Compound  Symmetry  Case  Functional  Remark  Result  experiment
TiPd$_{2}$  I4mm  -  r²SCAN  -  lattice parameter a 9.744 Å; length of lattice vector c 8.661 Å  -
BaTiNiAs2  I-4m2  -  PET-OMat-S (machine-learned potential)  -  Voigt–Reuss–Hill shear modulus 29.83 GPa; Hill-averaged Young's modulus 76.86 GPa; elastic modulus C$_{11}$ 103.8 GPa; elastic modulus C$_{12}$ 39.16 GPa; elastic modulus C$_{13}$ 45.77 GPa; elastic modulus C$_{33}$ 78.49 GPa  -
C49 zirconium disilicide  -  zirconium-site scandium, 25% Sc-doped  OFR2  doubtful: the average over energy may be far from the value at the Fermi level itself, and can even change the other way  electronic DOS in a window of about ±0.4 eV centered on the Fermi energy 0.202 states/eV per atom  -
TiRh  Cmcm  (010) surface plane, film thickness 9.3 Å  HISS  -  calculated E$_{gap}$ 0.0 eV  bulk TiRh (phase not stated): band gap 0 eV (a metal, no gap)
SrGaP  Pnma  phosphorus-site arsenic, 1 in every 8 substituted  r²SCAN+rVV10+SOC  -  calculated E$_{LUMO}$ − E$_{HOMO}$ 0.000 eV  -
In$_{7}$P$_{2}$Sb$_{5}$  Cm  neutral antisite indium on the antimony sublattice (site 4 of 5), simulation box of 42 atoms  PBEsol  -  calculated E$_{LUMO}$ − E$_{HOMO}$ 0.000 eV  -
ZrTi2Nb2N5  I4mm  C substituting for N (next to 5 Ti and 1 Zr), 1 in 25  MACE-MPA-0 (machine-learned potential)  -  energy of substitution 1.3 eV  -
BaPb$_{2}$C$_{2}$O$_{6}$F$_{2}$  R$\bar{3}$m  freestanding sheet, 2 ML  HSE06  -  calculated E$_{g}$^dir 5.317 eV  -
Pd$_{3}$In  Pm$\bar{3}$m  palladium-site scandium, 1 in every 24 substituted  SOGGA  -  electronic DOS in a window of about ±0.4 eV centered on the Fermi energy 0.570 states/eV per atom  -
VWMoRu  F-43m  neutral Mo-on-W antisite, 32-atom cell, from the pure elements  PET-MAD-S 1.6 (machine-learned potential)  -  defect formation enthalpy ΔH$_{f}$ 0.0 eV  -
Ga$_{7}$Al$_{3}$  P$\bar{1}$  -  HSE06  -  electronic DOS in a window of about ±0.4 eV centered on the Fermi energy 0.334 states/eV per atom  -
V$_{4}$GaGe  P4/mmm  -  PET-OMat-S (machine-learned potential)  without LO-TO splitting  highest-frequency Γ mode without LO–TO splitting 321 cm^-1  -